Calculated properties

trigonal In₂Te (P-3m1), (02-21) face | r²SCAN | E_surf 0.24 J/m^2
cubic spinel ZnGa₂O₄, (1 0 0) face, same facet, different termination | r²SCAN (remark: may be polar) | E_surf 1.89 J/m^2